Calculated properties

BLYP predicts that lanthanum lutetium oxide (No. 62) has a computed direct band gap of 4.056 eV. When LaLuO3 (Pnma) is measured, the optical gap is 5.6 eV (perovskite).